DFT (LDA) gives a HfSSe (S-Hf-Se from the bottom) on SnS2 bilayer sliding from AbC AbC to AbC BcA stacking (atomic planes listed from the bottom, A/B/C for anions, layers strained to share one in-plane unit cell) (remark: not checked against measurements) a peak interlayer shear stress out of AbC AbC stacking of 484 MPa.

optB86b-vdW predicts that a WSi2N4 homobilayer, layers parallel, sliding from AbBcBbA BcCaCcB into AbBcBbA CaAbAaC stacking (atomic planes listed from the bottom, A/B/C for anions and a/b/c for cations) (remark: not checked against measurements) has an interlayer shear strength of 481 MPa.